At the DFT (PBEsol) level, the (110) ordered TiGe0.5Si1.5 surface in Pmm2 (film thickness 6.7 Å) shows a D(E) averaged from about 0.2 eV below to about 0.2 eV above E_F of 0.638 states/eV per atom.
According to HSE06 hybrid DFT, a (110) slab of ordered Mg0.8Zn0.2Ag (around 9 Å in thickness) (remark: doubtful) has a D(E) averaged from about 0.2 eV below to about 0.2 eV above E_F of 0.310 states/eV per atom.
At the HSE06 hybrid DFT level, the (111) Ag2Pd6B surface in Fm-3m (film thickness 9.3 Å) shows a D(E) averaged from about 0.2 eV below to about 0.2 eV above E_F of 0.202 states/eV per atom.
At the DFT (PBEsol) level, the (100) SnNi2Ti2 surface in P42/mnm (film thickness 6.7 Å) shows a D(E) averaged from about 0.2 eV below to about 0.2 eV above E_F of 0.890 states/eV per atom.
At the DFT (PBEsol) level, the (010) ZnZr2Si surface in Amm2 (film thickness 3.8 Å) shows a D(E) averaged from about 0.2 eV below to about 0.2 eV above E_F of 1.043 states/eV per atom.
At the rev-vdW-DF2 level, a (10-10) slab of Sn2InPd2Au (around 12 Å in thickness, indices relative to the ordered structure's axes, outermost Sn exchanged for Bi) shows a D(E) averaged from about 0.2 eV below to about 0.2 eV above E_F of 0.322 states/eV per atom.
At the r2SCAN+SOC level, Mg3LaY2Ir3 in Amm2 shows a D(E) averaged from about 0.2 eV below to about 0.2 eV above E_F of 0.487 states/eV per atom.
According to r2SCAN meta-GGA, the (11-20) InVTiC surface in P63mc (film thickness 6.1 Å) has a D(E) averaged from about 0.2 eV below to about 0.2 eV above E_F of 0.595 states/eV per atom.
At the HSE06 hybrid DFT level, Ru4IrNiAl4 in P4mm shows a D(E) averaged from about 0.2 eV below to about 0.2 eV above E_F of 0.418 states/eV per atom.
At the HSE06 hybrid DFT level, a (110) slab of Sn4Zn2Sr3 (around 9 Å in thickness, indices relative to the ordered structure's axes, outermost Sn exchanged for Si) shows a D(E) averaged from about 0.2 eV below to about 0.2 eV above E_F of 0.304 states/eV per atom.
At the DFT (PBEsol) level, the (001) Mn4UP2 surface in P42/mnm (film thickness 7.1 Å) shows a D(E) averaged from about 0.2 eV below to about 0.2 eV above E_F of 1.346 states/eV per atom, a near-E_F spin polarization of 23.80 % and a highest spin moment of any atom of 2.330 μB.
According to BEEF-vdW, the (10-10) surface of Co5Ni in P-62m (3.7 Å film) has a D(E) averaged from about 0.2 eV below to about 0.2 eV above E_F of 1.495 states/eV per atom, a near-E_F spin polarization of -80.29 % and a highest spin moment of any atom of 1.910 μB.
According to HSE06 hybrid DFT, a (110) slab of InPdPtY (~12 Å thick, outermost In replaced by Al) (remark: doubtful) has a D(E) averaged from about 0.2 eV below to about 0.2 eV above E_F of 0.500 states/eV per atom.
According to DFT (PBEsol), the (11-20) GaAuSc surface in P63/mmc (film thickness 6.6 Å) (remark: doubtful) has a D(E) averaged from about 0.2 eV below to about 0.2 eV above E_F of 0.853 states/eV per atom.
At the DFT (PBEsol) level, the (110) surface of Ti4WRu3 in P4/mmm (6.5 Å film) shows a D(E) averaged from about 0.2 eV below to about 0.2 eV above E_F of 1.107 states/eV per atom.
According to r2SCAN meta-GGA, Ni3W in P63/mmc has a D(E) averaged from about 0.2 eV below to about 0.2 eV above E_F of 0.913 states/eV per atom.